Computed values

Crystal	Symmetry	Case	Method	Calculated direct band gap [eV]
monoclinic ScSb₂Se₂S₂Br	C2/m	+2% [010] uniaxial strain	DFT (LDA)	1.214